Calculated properties

crystal  symmetry  system  experiment  functional  result
trirutile MnSb$_{2}$O$_{6}$  -  -  -  r2SCAN+rVV10  ρ$_{calc}$ 6.27 g/cm³; E$_{compound}$ − E$_{competing}$ phases 13 meV per atom; cohesion energy 4.65 eV per atom; total DOS at the Fermi energy 0.13 per eV per atom
MnTi$_{2}$I$_{6}$  P$\bar{3}$m1  -  -  r2SCAN+U+rVV10  ρ$_{calc}$ 4.91 g/cm³; E$_{compound}$ − E$_{competing}$ phases 0 meV per atom
MoSiO$_{5}$  P4/n  -  -  DFT-r2SCAN  ρ$_{calc}$ 3.96 g/cm³; E$_{compound}$ − E$_{competing}$ phases 38 meV per atom; cohesion energy 5.94 eV per atom
CaPtGa  Pnma  -  -  DFT-PBE  ρ$_{calc}$ 8.31 g/cm³; E$_{compound}$ − E$_{competing}$ phases -28 meV per atom; cohesion energy 4.27 eV per atom; total DOS at the Fermi energy 0.59 per eV per atom
MgRh$_{6}$P$_{4}$  P$\bar{6}$m2  -  -  DFT-PBE  ρ$_{calc}$ 8.27 g/cm³; E$_{compound}$ − E$_{competing}$ phases 16 meV per atom; cohesion energy 5.28 eV per atom; total DOS at the Fermi energy 0.47 per eV per atom
Pd(OH)2  C2  -  -  DFT-r2SCAN  ρ$_{calc}$ 5.18 g/cm³; E$_{compound}$ − E$_{competing}$ phases 52 meV per atom; cohesion energy 3.70 eV per atom
Cd$_{3}$AsAt$_{3}$  Amm2  -  -  DFT-r2SCAN  ρ$_{calc}$ 6.24 g/cm³; E$_{compound}$ − E$_{competing}$ phases 8 meV per atom
MgBeTe$_{2}$  Pna2$_{1}$  -  -  DFT-r2SCAN  ρ$_{calc}$ 4.31 g/cm³; E$_{compound}$ − E$_{competing}$ phases 37 meV per atom; cohesion energy 3.24 eV per atom
ε-TiO  -  -  TiO (NaCl structure, Fm-3m): density = 4.93 g/cm³ (about 16% of lattice sites vacant); TiO (cubic, Fm-3m): cohesive energy = 6.4335 eV per atom (0 K)  DFT-r2SCAN  ρ$_{calc}$ 5.17 g/cm³; E$_{compound}$ − E$_{competing}$ phases -84 meV per atom; cohesion energy 6.57 eV per atom; total DOS at the Fermi energy 0.09 per eV per atom
K$_{4}$MnCl$_{6}$  Im$\bar{3}$m  -  K4MnCl6 (K4CdCl6 type, R-3c): density = 2.315 g/cm³ (293 K, flotation)  r2SCAN+U+rVV10  ρ$_{calc}$ 2.07 g/cm³; E$_{compound}$ − E$_{competing}$ phases 65 meV per atom
LiRhO2  Fd-3m  -  -  DFT-PBE  ρ$_{calc}$ 5.99 g/cm³; E$_{compound}$ − E$_{competing}$ phases 19 meV per atom; cohesion energy 4.60 eV per atom
Li$_{10}$Si$_{2}$As  P$\bar{6}$m2  -  -  DFT-PBE  ρ$_{calc}$ 1.50 g/cm³; E$_{compound}$ − E$_{competing}$ phases 61 meV per atom; cohesion energy 2.50 eV per atom; total DOS at the Fermi energy 0.14 per eV per atom
LaAl  Cmcm  no spin  -  DFT-r2SCAN  ρ$_{calc}$ 4.60 g/cm³; cohesion energy 4.17 eV per atom; total DOS at the Fermi energy 0.797 per eV per atom
NaDyTi$_{2}$O$_{6}$  Imm2  -  -  DFT-r2SCAN  ρ$_{calc}$ 5.69 g/cm³; E$_{compound}$ − E$_{competing}$ phases 26 meV per atom
KScOCl$_{2}$  P4/mmm  -  -  DFT-r2SCAN  ρ$_{calc}$ 2.63 g/cm³; E$_{compound}$ − E$_{competing}$ phases 241 meV per atom
ReO$_{2}$  I4/mcm  -  ReO2 (phase not stated): density = 11.4 g/cm³ (298 K)  DFT-PBE  ρ$_{calc}$ 12.05 g/cm³; E$_{compound}$ − E$_{competing}$ phases 1016 meV per atom; cohesion energy 5.17 eV per atom; total DOS at the Fermi energy 0.58 per eV per atom
GdMg4Tl3  Amm2  -  -  DFT-r2SCAN  ρ$_{calc}$ 7.26 g/cm³; E$_{compound}$ − E$_{competing}$ phases 114 meV per atom; cohesion energy 2.22 eV per atom; total DOS at the Fermi energy 0.38 per eV per atom
Zr5B4Cl  P3m1  -  -  DFT-PBE  ρ$_{calc}$ 5.68 g/cm³; cohesion energy 6.60 eV per atom; total DOS at the Fermi energy 0.42 per eV per atom
CsSrSb  P4/nmm  -  -  DFT-PBE  ρ$_{calc}$ 3.87 g/cm³; E$_{compound}$ − E$_{competing}$ phases -73 meV per atom; cohesion energy 2.48 eV per atom
UPSe  P4/nmm  -  -  DFT-r2SCAN  ρ$_{calc}$ 8.85 g/cm³; E$_{compound}$ − E$_{competing}$ phases -36 meV per atom; cohesion energy 5.10 eV per atom; total DOS at the Fermi energy 0.63 per eV per atom
CaMgSiO4  C2/c  -  CaMgSiO4 (monticellite, Pnma): density = 3.046 g/cm³ (298 K)  DFT-r2SCAN  ρ$_{calc}$ 3.30 g/cm³; cohesion energy 6.00 eV per atom
Bi2NiCrO6  R3  -  -  r2SCAN+U  ρ$_{calc}$ 8.67 g/cm³; E$_{compound}$ − E$_{competing}$ phases 61 meV per atom; total DOS at the Fermi energy 0.25 per eV per atom
NaMn2F6  P21/c  -  -  DFT-r2SCAN  ρ$_{calc}$ 3.63 g/cm³; E$_{compound}$ − E$_{competing}$ phases 11 meV per atom; cohesion energy 4.35 eV per atom; total DOS at the Fermi energy 0.14 per eV per atom
WCoSi  P4$_{1}$22  -  -  DFT-r2SCAN  ρ$_{calc}$ 12.41 g/cm³; E$_{compound}$ − E$_{competing}$ phases 59 meV per atom; cohesion energy 6.11 eV per atom; total DOS at the Fermi energy 0.58 per eV per atom
SrCd$_{2}$P$_{2}$  P$\bar{3}$m1  -  -  DFT-r2SCAN  ρ$_{calc}$ 5.18 g/cm³; cohesion energy 2.89 eV per atom
CoO(OH)  P2$_{1}$2$_{1}$2$_{1}$  -  CoO(OH) (R-3m): density = 4.72 g/cm³  DFT-r2SCAN  ρ$_{calc}$ 5.62 g/cm³; E$_{compound}$ − E$_{competing}$ phases 15 meV per atom; cohesion energy 4.42 eV per atom
CrWCl$_{6}$  P$\bar{3}$1m  -  -  r2SCAN+U+rVV10  ρ$_{calc}$ 3.73 g/cm³
spinel Cu$_{2}$GeO$_{4}$  -  -  -  DFT-r2SCAN  ρ$_{calc}$ 5.79 g/cm³; E$_{compound}$ − E$_{competing}$ phases 35 meV per atom; cohesion energy 4.47 eV per atom
Hf$_{2}$Zr  Immm  -  -  DFT-r2SCAN  ρ$_{calc}$ 11.10 g/cm³; E$_{compound}$ − E$_{competing}$ phases 19 meV per atom; cohesion energy 6.13 eV per atom; total DOS at the Fermi energy 0.67 per eV per atom
TlScTe$_{2}$  R$\bar{3}$m  -  -  r2SCAN+rVV10  ρ$_{calc}$ 6.70 g/cm³; E$_{compound}$ − E$_{competing}$ phases -59 meV per atom
C$_{28}$P$_{10}$OCl$_{6}$  P1  no spin  -  r2SCAN+rVV10  ρ$_{calc}$ 2.14 g/cm³; cohesion energy 6.02 eV per atom
Mn(CN)$_{2}$  P4$_{2}$nm  -  -  DFT-r2SCAN  ρ$_{calc}$ 1.58 g/cm³; E$_{compound}$ − E$_{competing}$ phases 370 meV per atom; cohesion energy 5.49 eV per atom